Simulation summary

Formula; Space group; Functional; Result
BiNi₂TaRe₂O₁₄; #143; r2SCAN+U+rVV10; "mass per unit volume 6.73 g/cc; formation energy with respect to competing phases 103 meV/atom"
Ti₂TaO₂N₃; #63; DD-r2SCANH with spin-orbit coupling; computed band gap 2.2 eV
Ba₄AgGa₅Se₁₂; #81; r2SCAN+rVV10; bulk modulus B_0 40 GPa
Ir₃Be₂Al(202̄1) surface; #164; DFT (r2SCAN); surface energy γ 2.8 J m⁻²